lead telluride (Fm3̄m, No. 225), anion-centered coherent twin boundary (CTB) on (111), repeated every 30 Å by HSE06 on r²SCAN geometries (remark: not checked against measurements) → computed band gap narrowing 0.093 eV, valence band edge relative to the perfect crystal's 0.039 eV, conduction band edge relative to the perfect crystal's -0.054 eV, computed band gap without the fault 1.193 eV
InAs (F-43m), inclusion of four hexagonally stacked layers on (111), both faces together, repeated every 56 Å by TASK on r²SCAN geometries (remark: not checked against measurements; a shift away from the gap comes only from the repetition) → computed band gap narrowing -0.003 eV, valence band edge relative to the perfect crystal's 0.017 eV, conduction band edge relative to the perfect crystal's 0.020 eV
boron phosphide (F4̄3m, No. 216), extrinsic stacking fault (ESF) on (111), repeated every 50 Å by TASK on r²SCAN geometries (remark: not checked against measurements; a shift away from the gap comes only from the repetition) → computed band gap narrowing 0.007 eV, valence band edge relative to the perfect crystal's 0.049 eV, conduction band edge relative to the perfect crystal's 0.042 eV
aluminum nitride (P6₃mc, No. 186), (101̄0) IDB*, under 3% compressive strain along the plane's normal, counting the work against that constant stress, repeated every 28 Å by r2SCAN meta-GGA (remark: not checked against measurements) → computed band gap narrowing 0.100 eV, valence band edge relative to the perfect crystal's 0.086 eV, conduction band edge relative to the perfect crystal's -0.015 eV
silicon carbide (P6₃mc, No. 186), double-layer Shockley stacking fault (6,2) on the (0001) basal plane, 4H polytype, Zhdanov numbers counted towards the Si face, under 2% tensile biaxial strain in the plane, repeated every 50 Å by TASK on r²SCAN geometries (remark: not checked against measurements) → computed band gap narrowing 0.771 eV, valence band edge relative to the perfect crystal's 0.017 eV, conduction band edge relative to the perfect crystal's -0.754 eV
zinc oxide (P6₃mc, No. 186), (101̄0) IDB*, under 3% tensile strain along the plane's normal, counting the work against that constant stress, repeated every 32 Å by TASK on r²SCAN geometries (remark: not checked against measurements; a shift away from the gap comes only from the repetition) → computed band gap narrowing 0.010 eV, valence band edge relative to the perfect crystal's 0.023 eV, conduction band edge relative to the perfect crystal's 0.013 eV
gallium arsenide (F4̄3m, No. 216), coherent twin boundary with (111) as the twin plane, a rotation twin, under 3% tensile strain along the plane's normal, counting the work against that constant stress, repeated every 34 Å by r2SCAN meta-GGA (remark: not checked against measurements; a shift away from the gap comes only from the repetition) → computed band gap narrowing 0.003 eV, valence band edge relative to the perfect crystal's 0.010 eV, conduction band edge relative to the perfect crystal's 0.007 eV
cadmium sulfide (P6₃mc, No. 186), (101̄0) IDB*, under 3% tensile strain along the plane's normal, counting the work against that constant stress, repeated every 30 Å by HSE06 on r²SCAN geometries (remark: not checked against measurements; a shift away from the gap comes only from the repetition) → computed band gap narrowing -0.008 eV, valence band edge relative to the perfect crystal's 0.006 eV, conduction band edge relative to the perfect crystal's 0.014 eV